DFT results

1T-HfSe2 (P-3m1), -2.4% biaxial strain in the (0001) plane by r2SCAN+D3(BJ) => minimum optical phonon frequency ω_min at the Γ point (imaginary modes negative) 105.3 cm⁻¹, direction-averaged lattice contribution to the thermal conductivity at 300 K 10.50 W/m·K, κL (⊥ c, 300 K) 14.81 W/m·K, directionally averaged lattice thermal conductivity at 300 K without isotope scattering 10.65 W/m·K
Y3Ru2Au (P4/mmm, No. 123), +3% uniaxial strain along [100] by HSE06 => minimum optical phonon frequency ω_min at the Γ point (imaginary modes negative) 64.12 cm⁻¹
GaAlN2 (R-3m, No. 166), +0.8% uniaxial strain along [11-20] by PBEsol => minimum optical phonon frequency ω_min at the Γ point (imaginary modes negative) 186.4 cm⁻¹, direction-averaged lattice contribution to the thermal conductivity at 300 K 16.92 W/m·K, κL (⊥ c, 300 K) 16.82 W/m·K, κph ∥ c at 300 K 17.12 W/m·K, directionally averaged lattice thermal conductivity at 300 K without isotope scattering 17.02 W/m·K
LiRh2Al (Fm-3m, No. 225) by PET-OMat-S (machine-learned potential) => minimum optical phonon frequency ω_min at the Γ point (imaginary modes negative) 164.4 cm⁻¹
Ge3Sn4 (R3m) by r²SCAN (remark: metallic, and in good metals electrons carry most of the heat; the lattice part leaves out scattering by electrons, so may be too high) => minimum optical phonon frequency ω_min at the Γ point (imaginary modes negative) 25.64 cm⁻¹, direction-averaged lattice contribution to the thermal conductivity at 300 K 11.32 W/m·K, κph ∥ c at 300 K 7.955 W/m·K
TaPd5 (Cmmm, No. 65), +2.4% biaxial strain in the (010) plane by r²SCAN => minimum optical phonon frequency ω_min at the Γ point (imaginary modes negative) 85.21 cm⁻¹
Mn2Co3Tl (Cmmm) by PET-OMat-S (machine-learned potential) => minimum optical phonon frequency ω_min at the Γ point (imaginary modes negative) 72.66 cm⁻¹
WAu4 (R-3m) by HSE06 => minimum optical phonon frequency ω_min at the Γ point (imaginary modes negative) 30.07 cm⁻¹
In3AlAs3Sb (R3m) by PBEsol => minimum optical phonon frequency ω_min at the Γ point (imaginary modes negative) 30.47 cm⁻¹
K6B2AsP3 (P1) by r²SCAN => minimum optical phonon frequency ω_min at the Γ point (imaginary modes negative) 64.12 cm⁻¹, relative permittivity εr (electronic contribution, averaged over directions) 4.085, zero-frequency electronic refractive index (directional average) 2.021
Ge2Sb2Se5 (R3m, No. 160) by rVV10 => minimum optical phonon frequency ω_min at the Γ point (imaginary modes negative) 25.28 cm⁻¹
Lu4S (R-3m, No. 166), on the lattice of Sc4S by PBEsol => minimum optical phonon frequency ω_min at the Γ point (imaginary modes negative) 47.12 cm⁻¹